Calculated properties

CoNi3Cu4 (R3m), (11-20) surface, 6.2 Å film by PBEsol -> density of states within about 0.2 eV of the Fermi level 1.071 states/eV per atom, spin polarisation near the Fermi level -58.13 %, largest spin moment on one atom 1.831 μB
MgTi2Co3 (P4/mmm, tetragonal) by MACE-MPA-0 (machine-learned potential) -> volume 14 Å³ per atom
SnSi6 (Cm, monoclinic) by PBEsol -> calculated gap between filled and empty levels 0.000 eV
CoPtSn8 (C222, orthorhombic) by N12 -> formation energy -0.3 eV per atom
CaPd4Bi2 (P4_2/mnm, tetragonal) by MACE-MPA-0 (machine-learned potential) -> lowest optical phonon at the zone centre (negative if imaginary) 14.10 cm⁻¹
Ti4RhCo (P4/mmm, tetragonal), neutral Rh vacancy, 24-atom supercell, elemental reference states by HSE06 (remark: doubtful: it includes the strain energy of another functional's geometry) -> formation energy 3.2 eV
AgTaO3 (100) (P4/mbm, tetragonal), film thickness 5.5 Å by PBEsol -> electron affinity 3.8 eV
RuCoCuAl (F-43m, cubic) by HISS -> density of states within about 0.2 eV of the Fermi level 0.286 states/eV per atom, spin polarisation near the Fermi level -3.15 %, largest spin moment on one atom 1.796 μB
1T-VS2, Fe atom occupying a vanadium lattice site, dopant: Fe, 25% by r2SCAN+rVV10 (remark: doubtful) -> density of states within about 0.4 eV of the Fermi level 0.345 states/eV per atom, spin polarisation near the Fermi level 69.95 %, net spin moment of the cell 1.041 μB, largest spin moment on one atom 1.224 μB
Mn2GeI6 (P-31m, trigonal), neutral Mn vacancy, 27-atom supercell, elemental reference states by HSE06 (remark: not the ground state; doubtful: it includes the strain energy of another functional's geometry) -> formation energy 3.7 eV
chalcopyrite-type ZnGeP2, Pt atom occupying a Ge lattice site, sublattice concentration 1/8 by PBEsol -> substitution energy 0.7 eV
double perovskite NaMgLaTeO6 by HSE06 -> calculated widest gap near the Fermi level 4.704 eV, calculated gap between filled and empty levels 4.704 eV
matlockite-type CeOCl (100), film thickness 4.0 Å by PBEsol (remark: doubtful) -> density of states within about 0.2 eV of the Fermi level 3.375 states/eV per atom
CaYRh4Ge4 (P4/mmm, tetragonal), Zr atom occupying an Y lattice site, sublattice concentration 1/4 by r2SCAN -> density of states within about 0.4 eV of the Fermi level 0.400 states/eV per atom
Au3TaSe3S (R3m, rhombohedral) by PBEsol (remark: doubtful) -> mean electronic relative permittivity 8.408, long-wavelength refractive index (mean over directions) 2.900
HoAu2 (I4/mmm), (001) surface, 4.5 Å film by HISS -> spin polarisation near the Fermi level 14.10 %, largest spin moment on one atom 4.072 μB
Y2Pt2Bi (P4/mbm, tetragonal), La atom occupying an Y lattice site, sublattice concentration 1/12 by r2SCAN -> density of states within about 0.4 eV of the Fermi level 0.407 states/eV per atom
PtPdIn (C2/m, monoclinic) by PET-OMat-S (machine-learned potential) -> shear modulus (Hill average) 46.05 GPa, Young's modulus (Hill average) 125.1 GPa, Poisson's ratio (Hill average) 0.359, longitudinal speed of sound in a polycrystal 3.935 km/s, transverse speed of sound in a polycrystal 1.846 km/s, elastic Debye temperature 240.4 K
ordered Ga0.25Al0.75Sb (Amm2, orthorhombic) by r2SCAN -> lattice constant a 4.367 Å, lattice constant b 8.730 Å, lattice constant c 12.33 Å
RbHS (100) (Cmcm, orthorhombic), film thickness 12.2 Å by r2SCAN+D4 (remark: doubtful: it includes the strain energy of another functional's geometry) -> surface energy 0.2 J/m²
Ni3Sb (111) (Pm-3m, cubic), film thickness 4.2 Å by HSE06 (remark: doubtful) -> work function 4.6 eV
Pd2Si (P31m, trigonal), Mn atom occupying a Pd lattice site (11-fold site), sublattice concentration 1/18 by TASK -> density of states within about 0.4 eV of the Fermi level 0.176 states/eV per atom, spin polarisation near the Fermi level -18.51 %, net spin moment of the cell 4.361 μB, largest spin moment on one atom 4.230 μB
ScNi2Ag (P4/mmm, tetragonal), Hf atom occupying a Sc lattice site, sublattice concentration 1/8 by SOGGA -> density of states within about 0.4 eV of the Fermi level 0.502 states/eV per atom
Sc3Ta2NbC6, thin (010)-oriented layer, t_film ≈ 14 Å, surface ∥ parent {11-20}_hex by r2SCAN -> calculated band gap 0.0 eV